Calculated properties

In experiments on ThSiS (tetragonal, P4/nmm), the density is 7.42 g/cm³ (powder, calculated from X-ray cell). We ran r2SCAN on ThSiS (Imm2) and found that its D_calc is 7.33 g/cm³, its cohesive energy is 6.03 eV atom⁻¹ and its DOS at the Fermi level is 0.093 per eV per atom.
We ran r2SCAN+rVV10 on In3TaSe2 (P-6m2) and found that its net magnetization is 0.00 μ_B/atom.
When TlCrGeS4 (P2/m) is calculated with r2SCAN, averaged at 300 K, the average hole effective mass is 0.67 m_e.
When hexagonal lanthanum trihydroxide is calculated with r2SCAN, the wavenumber of the most intense Raman band in the region above 50 cm⁻¹ is 3789 cm-1, the absolute Raman efficiency of the dominant line at wavenumbers greater than 50 cm⁻¹ is 149.1 10⁻⁹ per cm and steradian, the combined scattering efficiency of all Raman peaks above 50 cm⁻¹ (longitudinal optical phonons omitted) is 405.2 10⁻⁹ per cm and steradian and the contribution of the strongest Raman mode to the total peak area above 50 cm⁻¹ (without longitudinal optical modes) is 37 %.